First-principles data

Formula	Symmetry	Case	Theory	Result
Zr6Ru6OsAl	R-3	(4-3-11) surface	r²SCAN	work function 3.69 eV
KIr$_{3}$O$_{6}$(001)	#63	-	r²SCAN	surface energy 0.31 J/m2